Simulation summary

We ran r2SCAN+rVV10 on the niobium nickel selenide Nb2NiSe5 in Cmcm and found that its interband ε2 (3 eV) is 5.8 and its interband ε2 (5 eV) is 9.1. We ran r2SCAN meta-GGA on intermetallic SrPd2ZnAl in I-4m2 and found that its interband ε2 (0.5 eV) is 57, its interband ε2 (0.75 eV) is 36, its interband ε2 (1 eV) is 31, its interband ε2 (1.25 eV) is 30, its interband ε2 (1.5 eV) is 21 and its interband ε2 (2 eV) is 9.0. We ran r2SCAN meta-GGA on intermetallic Pd5Bi in Cmme and found that its interband ε2 (3 eV) is 10 and its interband ε2 (5 eV) is 6.4. When Sr2Ag2In3 in C2/m is calculated with r2SCAN meta-GGA, the interband ε2 (0.5 eV) is 81, the interband ε2 (0.75 eV) is 46, the interband ε2 (1 eV) is 36, the interband ε2 (1.25 eV) is 32, the interband ε2 (1.5 eV) is 27 and the interband ε2 (2 eV) is 16. We ran r2SCAN meta-GGA on W12SiB6 in Im-3 and found that its interband ε2 (3 eV) is 19 and its interband ε2 (5 eV) is 15. When intermetallic KPtSn3 in I4mm is calculated with r2SCAN meta-GGA, the interband ε2 (0.5 eV) is 59, the interband ε2 (0.75 eV) is 53, the interband ε2 (1 eV) is 32, the interband ε2 (1.25 eV) is 18, the interband ε2 (1.5 eV) is 17 and the interband ε2 (2 eV) is 12. When the lanthanum zinc silicide La2ZnSi in Imm2 is calculated with r2SCAN meta-GGA, the interband ε2 (3 eV) is 13 and the interband ε2 (5 eV) is 8.2. When BaPtAl2 in R-3m is calculated with r2SCAN meta-GGA, the interband ε2 (0.5 eV) is 25, the interband ε2 (0.75 eV) is 21, the interband ε2 (1 eV) is 23, the interband ε2 (1.25 eV) is 20, the interband ε2 (1.5 eV) is 11 and the interband ε2 (2 eV) is 6.7. When intermetallic SrCu4Ag8 in I4/mmm is calculated with r2SCAN meta-GGA, the interband ε2 (3 eV) is 5.8 and the interband ε2 (5 eV) is 3.6. When LaCuAgIn in F-43m is calculated with r2SCAN meta-GGA, the interband ε2 (3 eV) is 8.5 and the interband ε2 (5 eV) is 7.3. We ran r2SCAN meta-GGA on the yttrium ruthenium boride Y2Ru5B4 in Fmmm and found that its interband ε2 (0.5 eV) is 83, its interband ε2 (0.75 eV) is 67, its interband ε2 (1 eV) is 45, its interband ε2 (1.25 eV) is 25, its interband ε2 (1.5 eV) is 16 and its interband ε2 (2 eV) is 12. We ran r2SCAN meta-GGA on the barium strontium copper germanide BaSrCuGe3 in Fmmm and found that its interband ε2 (3 eV) is 11 and its interband ε2 (5 eV) is 7.4. We ran r2SCAN meta-GGA on ordered YGa1.5Al1.5 in Pmmm and found that its interband ε2 (0.5 eV) is 29, its interband ε2 (0.75 eV) is 12, its interband ε2 (1 eV) is 13, its interband ε2 (1.25 eV) is 18, its interband ε2 (1.5 eV) is 30 and its interband ε2 (2 eV) is 43. When the palladium selenide PdSe2 in Pnnm is calculated with r2SCAN meta-GGA, the interband ε2 (3 eV) is 8.8 and the interband ε2 (5 eV) is 5.8. When Cu2YSb2O4S2 in I4/mmm is calculated with r2SCAN+rVV10, the interband ε2 (0.5 eV) is 8.3, the interband ε2 (0.75 eV) is 1.1, the interband ε2 (1 eV) is 0.32, the interband ε2 (1.25 eV) is 0.63, the interband ε2 (1.5 eV) is 0.83 and the interband ε2 (2 eV) is 2.7. We ran r2SCAN meta-GGA on intermetallic CaSc2Ru in P4/mmm and found that its interband ε2 (3 eV) is 9.9 and its interband ε2 (5 eV) is 6.3.